Within PET-OMAD-S (machine-learned potential), ordered Ti$_{1.5}$Zr$_{1.5}$MoC$_{4}$ (P3m1) is found to have a bulk modulus B of 166 GPa. LuYO$_{4}$ (Cm) was studied in GGA-PBEsol, where its bulk modulus B equals 164 GPa. Within MACE-MPA-0 (machine-learned potential), ordered PbZr$_{0.5}$Ti$_{0.5}$O$_{3}$ (Pm) (remark: doubtful: it relaxed to a cell whose proportions differ from the given one's by over 8%) is found to have a bulk modulus B of 44 GPa. In experiments on PbZr0.5Ti0.5O3 (alloy), the bulk modulus is 76 GPa (ceramic, sample possibly porous). Within DFT-LDA, ordered BiSeI$_{0.25}$Br$_{0.5}$Cl$_{0.25}$ (Cm) is found to have a bulk modulus B of 23 GPa. Bi2STeI2 (P3m1) was studied in DFT-LDA, where its bulk modulus B equals 26 GPa. ordered SbN$_{2}$Se$_{0.5}$S$_{1.5}$ (Cm) was studied in rVV10, where its bulk modulus B equals 17 GPa. Cs$_{3}$ZnF$_{6}$ (P-1) was studied in GGA-PBEsol, where its bulk modulus B equals 33 GPa. Within SevenNet-l3i5 (machine-learned potential), Ba2ScHfO6 (Fm-3m) is found to have a bulk modulus B of 137 GPa. Within GGA-PBEsol, MgCoB (P4/nmm) is found to have a bulk modulus B of 108 GPa. Within SevenNet-0 (machine-learned potential), Ti3Ir2AuGa2Al (Amm2) is found to have a bulk modulus B of 142 GPa. MgSc$_{2}$Se (R-3m) was studied in HSE, where its bulk modulus B equals 58 GPa. Within HSE, MgLa$_{2}$Y (P4mm) is found to have a bulk modulus B of 30 GPa. CaMg5Se6 (Cm) was studied in GGA-PBEsol, where its bulk modulus B equals 45 GPa. Within PET-OMat-S (machine-learned potential), ordered CdS$_{0.4}$Te$_{0.6}$ (R3m) is found to have a bulk modulus B of 39 GPa. Within GGA-PBEsol, ZnAlBiTe (R3m) is found to have a bulk modulus B of 45 GPa. Within r²SCAN, LaMn2AlGaC (P4mm) (remark: doubtful) is found to have a bulk modulus B of 108 GPa. NbVAu$_{2}$ (P4/mmm) was studied in GGA-PBEsol, where its bulk modulus B equals 199 GPa. Within MACE-MPA-0 (machine-learned potential), Zr$_{2}$Si$_{3}$C$_{5}$ (I-4m2) is found to have a bulk modulus B of 176 GPa. GdSnC (P4/nmm) was studied in GGA-PBEsol, where its bulk modulus B equals 49 GPa. Within EAM (force field), MoAl$_{3}$ (P6$_{3}$/mmc) (remark: doubtful: the cell is unstable against strain in DFT) is found to have a bulk modulus B of 67 GPa. Within PET-OMat-S (machine-learned potential), ordered ZnS$_{0.6}$Te$_{0.4}$ (Imm2) is found to have a bulk modulus B of 53 GPa. FrK$_{4}$Br$_{5}$ (Immm) was studied in PET-MAD-S 1.6+D3(BJ) (machine-learned potential), where its bulk modulus B equals 14 GPa. VSTe (R-3m) was studied in rVV10, where its bulk modulus B equals 31 GPa. Within PET-OMat-S (machine-learned potential), HfAg$_{2}$In (P2/m) is found to have a bulk modulus B of 83 GPa. ordered K$_{0.5}$Na$_{0.5}$InSi (P4mm) was studied in GGA-PBEsol, where its bulk modulus B equals 29 GPa. Within GGA-PBEsol, Ti3InN2 (P63/mmc) is found to have a bulk modulus B of 180 GPa. Within r²SCAN, Ti$_{3}$Cu (Pm-3n) is found to have a bulk modulus B of 130 GPa. Within GGA-PBEsol, LaSb$_{2}$O$_{4}$Cl (P4/mmm) is found to have a bulk modulus B of 79 GPa. KRbAsOF$_{5}$ (Imm2) was studied in SevenNet-0+D3(BJ) (machine-learned potential), where its bulk modulus B equals 19 GPa. Si$_{2}$Ge$_{3}$C (Imm2) was studied in SevenNet-l3i5 (machine-learned potential) (remark: doubtful: it relaxed to a cell whose proportions differ from the given one's by over 8%), where its bulk modulus B equals 73 GPa. PdO$_{2}$ (R-3m) was studied in MACE-MPA-0+D3(BJ) (machine-learned potential), where its bulk modulus B equals 71 GPa. BaCaOS (P6$_{3}$mc) was studied in HSE, where its bulk modulus B equals 50 GPa.